Calculated properties

At the r²SCAN level, In_Zr substitutional defect in amorphous Zr41Si11N48 (mean value over the sites sampled) (remark: not checked against measurements; a learned potential made the glass) shows a substitution energy with bulk In and bulk Zr as reference states of 4.04 eV.
At the r²SCAN level, vacancy-mediated Sn diffusion in cubic ZrC in Fm-3m, no. 225 (occupying the Zr lattice site, associated with a missing Zr atom) (remark: this method missed its lab check; a lower path may be missing) shows a diffusion activation energy at constant vacancy concentration of 3.26 eV.
At the TASK on r²SCAN+rVV10 geometries level, a shorted metal-ferroelectric-metal structure of Pca2_1 Hf0.5Zr0.5O2(001) with W(110) as top and bottom electrodes (8 cation planes thick, ordered alloy, bcc W strained to fit the film, abrupt single-domain model, polarization counted from cubic fluorite, with 1/2 O removed and 1/2 N added for each outermost cation at its top interface, polarized toward the top interface) (remark: not checked against measurements) shows a ΔΦBn (top interface, vs. stoichiometric interface) of -0.82 eV.
According to r²SCAN+rVV10//rev-vdW-DF2, the reaction Al(CH3)3* → Al(CH3)2* + CH3* on Al-terminated RuAl(100) precovered with 3.1 (Cp) per nm² (A = 1.61 nm²) (remark: the same calculation in rev-vdW-DF2 missed its lab check on clean surfaces' barriers; the barrier may be far too high, as the path may not begin at the reactant's lowest pose) has an activation energy (Ea) relative to the adsorbed reactant state of 1.73 eV and an energy of the activated complex relative to the reactant in the gas phase of 0.99 eV.
According to PBEsol on HSE06 geometries, an O vacancy with added 2 F (charge 0; at the interface; nearest its centre are F at 1.0 Å, F at 1.6 Å and Si at 1.8 Å) in a stack of a-SiO2/a-InGaZnO4 stack (model 2) (remark: atoms' shifts narrowly missed their lab check; one small model of the interface) has an initial-state contribution to the defect-induced Si 2p binding-energy shift of an atom 1.8 Å from the defect's center of 0.31 eV, an initial-state contribution to the defect-induced O 1s binding-energy shift of an atom 2.3 Å from the defect's center of 0.13 eV, an initial-state contribution to the defect-induced In 3d binding-energy shift of an atom 2.4 Å from the defect's center of 0.03 eV, an initial-state contribution to the defect-induced O 1s binding-energy shift of an atom 2.4 Å from the defect's center of 0.03 eV, an initial-state contribution to the defect-induced O 1s binding-energy shift of an atom 2.7 Å from the defect's center of -0.17 eV and an initial-state contribution to the defect-induced In 3d binding-energy shift of an atom 2.8 Å from the defect's center of -0.07 eV.
At the r²SCAN+rVV10 level, NO adsorbate on a clean wurtzite ZnO(10-10) slab (molecular adsorbate, areal density 0.75 nm⁻²) (remark: not checked against measurements) shows an Ead (negative values indicate attraction to the surface) of -0.60 eV.
At the DD-r²SCAN level, the Hf–vacancy complex (Hf_Al–V_O) in rhombohedral LaAlO3 in R-3c, no. 167 (lowest formation energy configuration for each q) (remark: rough, as the host's stress is far from linear; not checked against measurements) shows a lowest of the three principal elastic dipole components, charge +1, Fermi level pinned to the VBM (positive = lattice dilation) of 13.6 eV, a second-largest principal value of the elastic dipole tensor Pij at q = +1 with the Fermi level at the valence band edge (positive sign for expansion) of 17.5 eV and a P_max(q = +1, EF = E_VBM), largest eigenvalue of the elastic dipole tensor (positive = expansion) of 18.1 eV.
At the r²SCAN+rVV10 with HSE06 band edges level, a substitutional Sc impurity at the Mg site in cubic Mg3CdTe4 in P-43m, no. 215 (ordered compound, μi set to the pure elements) (remark: not checked against measurements) shows a defect formation energy at mid-gap of -0.32 eV and a most stable charge state with the Fermi level at midgap of 1 e.
At the r²SCAN+rVV10 level, a (0001)-cut slab of B4 (wurtzite, P63mc) AlN with 6 cationic layers and vacuum on both sides (adsorption of NH2⁻ at the positive polar face and H⁺ at the opposite face, each at an areal density of 1 per 33 Å², 2×2 cell) (remark: not checked against measurements; unsure, as the film's gap is nearly or fully closed in r2SCAN+rVV10; only metastable; rough) shows a triplet energy relative to the singlet of -0.5 eV.
At the LAK + Landauer transport level, H at the Σ7 (321)[-111] symmetric tilt grain boundary in bcc W (interstitial, 1.06 solute atoms per nm²) (remark: the same calculation in r2SCAN missed its lab check on pure metals' clean boundaries; may not be converged) shows an impurity-induced excess boundary resistance (resistance × area) of -0.040 fΩ m², an AR of 1.33 fΩ m², an average electron reflection coefficient of 49.1 % and a specific Landauer conductance (per unit area) of 0.3692 ×10¹⁵ S/m².
At the PBEsol on r²SCAN+rVV10 geometries level, perovskite SrZrO3 with 2 Sn for Zr in 8 formula units (one quasi-random cell, stress-free, space group P21/m, pseudocubic axes a ≤ b ≤ c) (remark: this method missed its lab check) shows an optical dielectric constant along the a axis of 4.54, a bb component of the electronic dielectric tensor of 4.57 and a cc component of the high-frequency dielectric tensor ε∞ of 4.57.
At the r²SCAN + T-matrix and Boltzmann transport level, a substitutional B impurity at the P site in B3 AlP (neutral defect with 2 unpaired electrons, concentration 1 × 10²⁰ cm⁻³) (remark: this method missed its lab check; leaves out scattering by the defect's spin or reorientation; rough, as its electronic state depends on the k-points) shows an average phonon-defect scattering rate at 1 THz due to force-constant changes only of 0.57 ns⁻¹, an average phonon-defect scattering rate at 1.5 THz due to force-constant changes only of 4.6 ns⁻¹, an average phonon-defect scattering rate at 2 THz due to force-constant changes only of 31 ns⁻¹, an average phonon-defect scattering rate at 3 THz due to force-constant changes only of 130 ns⁻¹, an average phonon-defect scattering rate at 4 THz due to force-constant changes only of 64 ns⁻¹ and an average phonon-defect scattering rate at 6 THz due to force-constant changes only of 58 ns⁻¹.
At the ωB97M-V/SMD//B3LYP-D4 level, the second TS in the aqueous Ga-O bond-breaking reaction between NH3 and the Ga(OH)2(H2O)-OGa(OH)2(H2O) cluster model of Ga2O3 (3 further explicit waters, etchant at 1 mol/L, a path on which the metal first binds the new group; at this point: Ga-O breaks) shows a Ga-O Wiberg bond order (bond to the leaving group) of 0.12.
At the HSE level, the Mg–vacancy complex (Mg_Zn–V_In) in monoclinic InGaZnO4 in P2/m, no. 10 (ordered cation arrangement, at the In site with 6 O nearest neighbours, mean distance 2.19 Å, net magnetization 1 μB in charge state -2 and 0 μB in charge state -3) (remark: the same atoms are lower as another defect; the pair isn't bound at some charges; such values missed their lab check) shows a ΔE_rel at q = -2, initial geometry q = -3 of 0.95 eV, a Huang-Rhys parameter for charge state -2, from the relaxed geometry of charge state -3 of 28, an effective phonon energy ħΩ in charge state -2, along the -2/-3 configuration coordinate of 29 meV, a ΔE_rel at q = -3, initial geometry q = -2 of 1.27 eV, a Huang-Rhys parameter for charge state -3, from the relaxed geometry of charge state -2 of 34 and an effective phonon energy ħΩ in charge state -3, along the -2/-3 configuration coordinate of 34 meV.
At the HSE level, a silicon vacancy with 4 added hydrogen atoms near the interface of Si4O5N2 on silicon(001) (depth in Si = 1.0 Å, relative to interface 1) (remark: one site in one model; the defect moves or rebonds away from this site; this method missed its lab check) shows an isotropic 29Si hyperfine parameter at the most spin-polarized atom in charge state +1 of -84.1 MHz.
At the PBEsol ΔSCF on HSE06 geometries level, an O atom (bonded to 3 Hf at 1.99 to 2.61 Å and 1 Ag at 2.35 Å; bonded to the added Ag; 1.2 Å into the amorphous HfO2 from the interface) at interstitial Ag (charge +1; 0.5 Å into the amorphous In3GaZn2O8 from the interface) in a stack of amorphous HfO2 on amorphous In3GaZn2O8 (remark: atoms' shifts narrowly missed their lab check; one small model of the interface; includes a wider rearrangement of the stack; atoms move off their sites) shows an O 1s core-level shift with respect to the mean binding energy in the interior of a-HfO2 without the defect of 0.13 eV, an O 1s initial-state shift with respect to the average binding energy in the interior of the amorphous HfO2 without the defect of 0.40 eV and an O 1s binding energy shift arising from final-state effects, relative to the average line inside the amorphous HfO2 in the absence of the defect of -0.27 eV.
At the RPBE on r²SCAN geometries level, interstitial Nb in amorphous Ni55W45 (atom relaxed after insertion at the largest voids, unweighted mean over sites) (remark: not checked against measurements; a learned potential made the glass) shows a formation energy in the Nb-rich limit (bulk Nb reference) of 0.02 eV.
At the PBEsol on r²SCAN geometries level, interstitial Zn in amorphous La2Si2O7 (charge state +1, EF at midgap, averaged over the lowest-energy site of each cell) (remark: not checked against measurements; a learned potential made the glass; charge or spin leaves the guest in some cells) shows a formation energy in the Zn-rich limit (bulk Zn reference) of 1.04 eV and a dissolution energy with respect to a free Zn atom of -0.54 eV.
According to r²SCAN, Cl at a vacancy of Al near Al on Zr's site in orthorhombic ZrAl in Cmcm, no. 63 (remark: may depend on the cell's size) has a displacement of the Cl atom from the nearest ideal Al lattice site of 0.75 angstrom.
According to rev-vdW-DF2, Si3H8* dissociation to SiH3SiH2SiH2* + H* on the Co/Si termination of CoSi(100), EtCp-precovered at 1.9 nm⁻² (A = 1.56 nm²) (remark: this method missed its lab check on clean surfaces' barriers; it may split as it lands; the barrier may be too low, as DFT didn't follow the whole path) has an activation energy (Ea) relative to the adsorbed reactant state of 0.48 eV.
According to LAK on r²SCAN geometries, a Zn atom (bonded to 5 O; 3.36 Å from the defect) at an O vacancy with one H 3.8 Å away (charge -1; as H on metal; the missing O was bonded to 3 Ga; the metals nearest to the vacant site are Ga at 1.4 Å, In at 2.1 Å, Zn at 2.4 Å, Ga at 3.3 Å and Ga at 3.4 Å) in amorphous indium gallium zinc oxide with an atomic ratio of In:Ga:Zn = 1:3:2 (remark: such values missed their lab check; a learned potential made the glass; metals trap two of the electrons, and in HSE06 such forms are almost never as stable as charge +1) has a QCC C_Q for Zn-67 of -11.3 MHz.
At the r²SCAN on r²SCAN+rVV10 geometries level, a vacuum-separated HfO2 (100) slab containing 6 cation planes and constructed from the non-centrosymmetric orthorhombic structure (space group Pca2_1) (polar axis c, 1×2 cell, bare, doped with 1 N for O and 1 F for O per 51 Å² cell, dopants in the outermost cation layer) (remark: the same calculation in r2SCAN+rVV10 missed its lab check; the doped film is only metastable with the dopants in the middle) shows a dopant segregation energy ΔE_seg from the middle of the film (negative when favoured) of -0.901 eV per N.
At the rev-vdW-DF2 level, *SiH4 → *SiH3 + *H on Mo(110) predosed with iodine to 6.2 atoms nm⁻² (A = 1.12 nm²) (remark: not checked against measurements; the layer rearranges into a higher form than its reference, and a lower one may exist; it may split as it lands; an adsorbed state may be short-lived) shows an energy of reaction with all species adsorbed separately of -1.05 eV.
At the HSE level, a regular Si-Si bond with an added H atom near the SiO2/Si0.75Ge0.25(001) interface, Si0.75Ge0.25 strained to Si (distance from interface 1 into the Si0.75Ge0.25: 1.6 Å) (remark: one site in one model; not checked against measurements) shows a binding energy of H relative to a free H atom (positive if bound), charge state +1 before and after binding of 2.68 eV, a binding energy with respect to free atomic hydrogen (positive if favorable) for a Fermi level at the Si0.75Ge0.25 valence band edge of 1.56 eV and an energy released on binding a free H atom with the Fermi level in the middle of the Si0.75Ge0.25 band gap of 1.10 eV.